Simulation summary

## gaseous InMe(hfac), name: (hexafluoroacetylacetonato)(methyl)indium
G0W0@ωB97X-D3(BJ)//ωB97X-D3(BJ) results
remark: not checked against measurements
IE of occupied level 31, numbered from the top with degenerate levels merged: 32.8 eV
IE of occupied level 32, numbered from the top with degenerate levels merged: 38.5 eV
IE of occupied level 33, numbered from the top with degenerate levels merged: 41.0 eV

## gaseous NiH(acac), name: (acetylacetonato)hydridonickel
G0W0@ωB97X-D3(BJ)//ωB97X-D3(BJ) results
remark: not checked against measurements
IE of occupied level 31, numbered from the top with degenerate levels merged: 16.8 eV
IE of occupied level 32, numbered from the top with degenerate levels merged: 17.1 eV
IE of occupied level 33, numbered from the top with degenerate levels merged: 18.1 eV
IE of occupied level 34, numbered from the top with degenerate levels merged: 19.6 eV
IE of occupied level 35, numbered from the top with degenerate levels merged: 22.9 eV
IE of occupied level 36, numbered from the top with degenerate levels merged: 24.2 eV